First-principles data

We ran harmonic transition-state theory on RPBE//rev-vdW-DF2 on the reaction Al(CH3CH(CH2)CH3)3Cl* → Al(CH3CH(CH2)CH3)2Cl* + CH3CH(CH2)CH3* on Al/Cu-terminated η2-CuAl(001) (axes b < c < a) and found that its log10 of the forward rate constant in s⁻¹ (200 °C) is 4.8, its log10 of the forward rate constant in s⁻¹ (300 °C) is 6.2, its log10 of the forward rate constant in s⁻¹ (400 °C) is 7.3 and its log10 of the backward rate constant in s⁻¹ (300 °C, per site at unit coverages) is 0.3. When a substitutional ruthenium impurity at the cadmium site (RuCd) in cadmium telluride (total magnetic moment 3 μB for q = +1 and 4 μB for q = 0, metastable configuration at q = +1) is calculated with DD-r²SCAN (remark: a lower electronic state was found), the mass-weighted displacement ΔQ between the charge states (+1/0) is 5.45 amu^½ Å and the largest displacement of an atom between the charge states (+1/0) is 0.16 Å.